According to HSE06 ΔSCF on r2SCAN+rVV10 geometries, a surface O atom (bonded to H and 2 Hf, and to Zr of the adsorbate; 1.1 Å below the adsorbate-free surface's top heavy atom) beside the adsorbed product of the step O-H* + Zr(NMe2)4 → O-Zr(NMe2)3* + HNMe2 on amorphous HfO$_2$ with a surface OH density of 6.7 nm⁻² (surface coverage 0.84 nm⁻²) (remark: its lab check passed, but had no case like this; one small patch, and a learned potential made the glass; the product may have lower forms) has an O 1s core-level binding energy (CLBE, from the surface's pre-adsorption vacuum level, aligned to one measured peak) of 536.86 eV and a XPS chemical shift of O 1s from the substrate component of 2.51 eV.